{"compound": "In₆P₄SbAs", "space_group": "No. 21", "method": "GFN1-xTB (tight binding)", "V/N [Å3/atom]": 27.9}
{"compound": "barium selenite", "space_group": "No. 11", "system": "(0 1 0) facet, thickness t = 5.6 Å", "method": "DFT-PBEsol", "surface energy γ [J/m²]": 0.45}
{"compound": "Sr₂PH", "space_group": "No. 156", "system": "(112̄0) facet, thickness t = 6.6 Å", "method": "hybrid DFT (HSE06)", "ionization energy [eV]": 3.48}
{"compound": "SnSiO₄", "space_group": "No. 82", "method": "DFT-PBEsol", "a-axis length [Å]": 5.260, "c-axis lattice parameter [Å]": 7.750, "ρ [g/cm³]": 3.264, "mean NN distance [Å]": 1.686, "minimum distance between any two atoms [Å]": 1.635}